Simulation summary

Within transition-state theory on optB88-vdW//r2SCAN+rVV10, tricarbonyl(trimethylenemethane)ruthenium adsorbed on a full inhibitor layer of butanal (bound by butanal → C4H7O* + H*; 3.8 per nm²), less one molecule per cell, on bare C54-TiSi2(001) (1.57 nm² cell, gas at 10 Pa) (remark: not checked against measurements; the inhibitors move aside, over an unknown barrier; the slab has a lower form; with estimated vibrations) is found to have a log10 of the fractional coverage of physisorbed or chemisorbed intact molecules in equilibrium with the gas at 250 °C, not counting reactions of -5.0.
an extra H atom on the surface of free-standing puckered monolayer SnS was studied in rev-vdW-DF2 (remark: not checked against measurements), where its binding energy of the free neutral atom to the sheet (positive if bound) equals 1.15 eV.